At the WC level, Na2SiO3 [Cmc21] (+1% biaxial strain in the (010) plane) shows a calculated band gap of 3.9 eV.
At the HSE06 level, Ga2CS [R3m] shows a calculated band gap of 1.7 eV.
According to PBE, InAlN2 [Pmc21] has a calculated band gap of 1.3 eV. In experiments on Al0.5In0.5N (alloy, wurtzite, P63mc), the optical gap is 2.56 eV (film, sputtered on sapphire, degenerate n-type 10^20-10^21 cm-3, Burstein-Moss shifted).
According to HSEsol, Sn2S3Se [P21/m] has a calculated band gap of 1.5 eV.
At the rSCAN level, ScInO3 [R3c] shows a calculated band gap of 3.5 eV.
At the mBJ level, GaAlN2 [P3m1] (+1.5% uniaxial strain along [1-100], other dimensions held) shows a calculated band gap of 3.9 eV.
At the PBEsol level, wurtzite aluminum antimonide shows a calculated band gap of 1.0 eV. In experiments on AlSb (phase not stated), the band gap is 1.65 eV (77 K, indirect).
At the rev-vdW-DF2 level, WS3 [I4/mcm] (at 3 GPa) shows a calculated band gap of 0.0 eV.
According to r2SCAN, Ca2LaGeP [P4mm] (remark: doubtful: the gap is so narrow that the bands may be crossed or inverted) has a calculated band gap of 0.1 eV.
At the PBE level, ZrTa2VN4 [Cmmm] (at 3 GPa) shows a calculated band gap of 0.0 eV.
According to HSE06@PBE, 4H-zinc sulfide (-0.8% biaxial strain in the (0001) plane) has a calculated band gap of 3.5 eV. Measurements on unstrained ZnS (4H, P63mc) find a band gap of 3.85 eV.
At the HSE06@PBE level, MgZnSe2 [Cm] shows a calculated band gap of 2.8 eV.
According to HSE03, Ge3S2Te [I4/mmm] (remark: doubtful: the step to a band edge, which was taken from another method's bands, may not hold here) has a calculated band gap of 0.0 eV.
At the HSE06 level, Zn2SSe [P3m1] (at 0.5 GPa) shows a calculated band gap of 2.8 eV.
At the PBEsol level, SrNi2BiP [I4mm] shows a calculated band gap of 0.0 eV.
At the HSE03 level, Sr2ZrSnO6 [I4/m] (on the lattice of Sr2TiSnO6) shows a calculated band gap of 6.0 eV.